Computed values

We ran r²SCAN on ScAuAl<sub>2</sub> (#63) and found that its 3d-projected electron count per Sc site in the occupied bands is 1.9, its band center ε_3d − E<sub>F</sub> of occupied Sc states is -2.20 eV, its 5d-projected electron count per Au site in the occupied bands is 9.5, its band center ε_5d − E<sub>F</sub> of occupied Au states is -6.37 eV, its 3p-projected electron count per Al site in the occupied bands is 2.5 and its band center ε_3p − E<sub>F</sub> of occupied Al states is -3.75 eV.

When La<sub>6</sub>RuSn<sub>2</sub> (#189) is calculated with r²SCAN, the 5s-projected electron count per Sn site in the occupied bands is 1.3, the band center ε_5s − E<sub>F</sub> of occupied Sn states is -7.14 eV, the 5p-projected electron count per Sn site in the occupied bands is 2.9 and the band center ε_5p − E<sub>F</sub> of occupied Sn states is -1.80 eV.

When Rh<sub>2</sub>ZnGe (#225) is calculated with r²SCAN, the 4p-projected electron count per Ge site in the occupied bands is 2.9 and the band center ε_4p − E<sub>F</sub> of occupied Ge states is -5.23 eV.

We ran r²SCAN on Rh<sub>2</sub>SnAs (#31) and found that its 4s-projected electron count per As site in the occupied bands is 1.6, its band center ε_4s − E<sub>F</sub> of occupied As states is -11.92 eV, its 4p-projected electron count per As site in the occupied bands is 3.3 and its band center ε_4p − E<sub>F</sub> of occupied As states is -4.42 eV.

When YSc<sub>2</sub>Sn (#63) is calculated with r²SCAN, the 4d-projected electron count per Y site in the occupied bands is 1.9, the band center ε_4d − E<sub>F</sub> of occupied Y states is -1.75 eV, the 3d-projected electron count per Sc site in the occupied bands is 1.8, the band center ε_3d − E<sub>F</sub> of occupied Sc states is -0.96 eV, the 5s-projected electron count per Sn site in the occupied bands is 1.4 and the band center ε_5s − E<sub>F</sub> of occupied Sn states is -7.56 eV.

When Mg<sub>3</sub>Pt<sub>4</sub>Al<sub>7</sub> (#12) is calculated with r²SCAN, the 5d-projected electron count per Pt site in the occupied bands is 9.2, the band center ε_5d − E<sub>F</sub> of occupied Pt states is -4.33 eV, the 3p-projected electron count per Al site in the occupied bands is 2.4 and the band center ε_3p − E<sub>F</sub> of occupied Al states is -4.03 eV.

We ran r2SCAN+U+rVV10 on Rb<sub>3</sub>Hg<sub>2</sub>NiCl<sub>9</sub> (#164) and found that its 3p-projected electron count per Cl site in the occupied bands is 5.7 and its VBM-referenced center of mass of the occupied Cl 3p partial DOS is -1.91 eV.

When C<sub>15</sub>H<sub>19</sub>AuClN<sub>3</sub>O (#2) is calculated with r2SCAN+rVV10, the 2p-projected electron count per C site in the occupied bands is 2.9, the VBM-referenced center of mass of the occupied C 2p partial DOS is -4.48 eV, the 2p-projected electron count per O site in the occupied bands is 4.8, the VBM-referenced center of mass of the occupied O 2p partial DOS is -3.56 eV, the 3p-projected electron count per Cl site in the occupied bands is 5.6 and the VBM-referenced center of mass of the occupied Cl 3p partial DOS is -1.44 eV.

We ran r²SCAN on Ca<sub>2</sub>LaPt<sub>2</sub> (#11) and found that its 5d-projected electron count per La site in the occupied bands is 2.3, its band center ε_5d − E<sub>F</sub> of occupied La states is -2.42 eV, its 4f-projected electron count per La site in the occupied bands is 0.2, its band center ε_4f − E<sub>F</sub> of occupied La states is -2.55 eV, its 5d-projected electron count per Pt site in the occupied bands is 9.2 and its band center ε_5d − E<sub>F</sub> of occupied Pt states is -3.14 eV.

When LaMg<sub>4</sub>Ir<sub>2</sub> (#136) is calculated with r²SCAN, the 5d-projected electron count per La site in the occupied bands is 2.4, the band center ε_5d − E<sub>F</sub> of occupied La states is -2.49 eV, the 4f-projected electron count per La site in the occupied bands is 0.2, the band center ε_4f − E<sub>F</sub> of occupied La states is -1.65 eV, the 5d-projected electron count per Ir site in the occupied bands is 8.6 and the band center ε_5d − E<sub>F</sub> of occupied Ir states is -2.14 eV.

We ran r²SCAN on SnAs<sub>2</sub>O<sub>4</sub> (#14) and found that its 5s-projected electron count per Sn site in the occupied bands is 1.7, its VBM-referenced center of mass of the occupied Sn 5s partial DOS is -4.12 eV, its 5p-projected electron count per Sn site in the occupied bands is 1.1, its VBM-referenced center of mass of the occupied Sn 5p partial DOS is -3.46 eV, its 4s-projected electron count per As site in the occupied bands is 1.3 and its VBM-referenced center of mass of the occupied As 4s partial DOS is -8.01 eV.

We ran r²SCAN on Ca3Pt4Sn4 (I-43m) and found that its 5d-projected electron count per Pt site in the occupied bands is 9.2, its band center ε_5d − E<sub>F</sub> of occupied Pt states is -3.66 eV, its 5s-projected electron count per Sn site in the occupied bands is 1.6, its band center ε_5s − E<sub>F</sub> of occupied Sn states is -8.02 eV, its 5p-projected electron count per Sn site in the occupied bands is 3.2 and its band center ε_5p − E<sub>F</sub> of occupied Sn states is -3.26 eV.

We ran r2SCAN+rVV10 on La<sub>6</sub>FeBi<sub>2</sub> (#225) and found that its 5d-projected electron count per La site in the occupied bands is 2.3, its band center ε_5d − E<sub>F</sub> of occupied La states is -1.82 eV, its 4f-projected electron count per La site in the occupied bands is 0.2, its band center ε_4f − E<sub>F</sub> of occupied La states is -1.54 eV, its 3d-projected electron count per Fe site in the occupied bands is 6.9 and its band center ε_3d − E<sub>F</sub> of occupied Fe states is -2.14 eV.

We ran r2SCAN+rVV10 on Ag<sub>3</sub>TaTe<sub>2</sub>Se<sub>2</sub> (#35) and found that its 4d-projected electron count per Ag site in the occupied bands is 9.8, its VBM-referenced center of mass of the occupied Ag 4d partial DOS is -4.29 eV, its 5d-projected electron count per Ta site in the occupied bands is 3.9, its VBM-referenced center of mass of the occupied Ta 5d partial DOS is -2.95 eV, its 5s-projected electron count per Te site in the occupied bands is 1.8 and its VBM-referenced center of mass of the occupied Te 5s partial DOS is -11.26 eV.

We ran r2SCAN+rVV10 on Ag<sub>3</sub>Co(NH<sub>3</sub>)<sub>2</sub>(CN)<sub>6</sub> (#15) and found that its 2p-projected electron count per N site in the occupied bands is 3.9, its VBM-referenced center of mass of the occupied N 2p partial DOS is -4.56 eV, its 1s-projected electron count per H site in the occupied bands is 0.4 and its VBM-referenced center of mass of the occupied H 1s partial DOS is -7.36 eV.

When PuSrI₆ (C2/c) is calculated with r2SCAN+rVV10, the 6d-projected electron count per Pu site in the occupied bands is 2.4, the 5f-projected electron count per Pu site in the occupied bands is 5.1, the VBM-referenced center of mass of the occupied Pu 5f partial DOS is -1.26 eV, the 5p-projected electron count per I site in the occupied bands is 5.3 and the VBM-referenced center of mass of the occupied I 5p partial DOS is -1.22 eV.